compound	space group	functional	remark	result
monoclinic scandium sesquitelluride	P2₁/m	r2SCAN with spin–orbit coupling	The undoped crystal's own electrons and holes change the coefficient by 10 μV/K or more up to 10¹⁸ per cm³ at 300 K, up to 10¹⁹ at 600 K and up to 10²⁰ at 900 K, and the second set's often at heavier doping and lower temperature too. Those values hang on the gap, and on giving electrons and holes the same relaxation time. r2SCAN usually makes a gap too narrow. HSE06 gives these bands a gap of 0.56 eV	electrical conductivity per relaxation time σ/τ of the undoped material in its most conductive direction at 300 K 0.042 ×10¹⁸ per Ω m s; electrical conductivity per relaxation time σ/τ of the undoped material in its most conductive direction at 600 K 0.92 ×10¹⁸ per Ω m s; electrical conductivity per relaxation time σ/τ of the undoped material in its most conductive direction at 900 K 3.4 ×10¹⁸ per Ω m s; σ2/τ (undoped, 300 K) 0.035 ×10¹⁸ per Ω m s; σ2/τ (undoped, 600 K) 0.87 ×10¹⁸ per Ω m s; σ2/τ (undoped, 900 K) 3.2 ×10¹⁸ per Ω m s
tetragonal LaRhC₂	P4₁	r2SCAN with spin–orbit coupling	The undoped crystal's own electrons and holes change the coefficient by 10 μV/K or more up to 10²⁰ per cm³ at 300 K, up to 10²⁰ at 600 K and up to 10²¹ at 900 K, and the second set's often at heavier doping and lower temperature too. Those values hang on the gap, and on giving electrons and holes the same relaxation time. r2SCAN can close a real gap. HSE06 gives these bands a gap of 0.19 eV	undoped conductivity σ along lattice vector a divided by scattering time τ at 300 K 4.5 ×10¹⁸ per Ω m s; undoped conductivity σ along lattice vector a divided by scattering time τ at 600 K 12 ×10¹⁸ per Ω m s; undoped conductivity σ along lattice vector a divided by scattering time τ at 900 K 22 ×10¹⁸ per Ω m s; intrinsic σ/τ along c at 300 K 1.5 ×10¹⁸ per Ω m s; intrinsic σ/τ along c at 600 K 3.0 ×10¹⁸ per Ω m s; intrinsic σ/τ along c at 900 K 3.9 ×10¹⁸ per Ω m s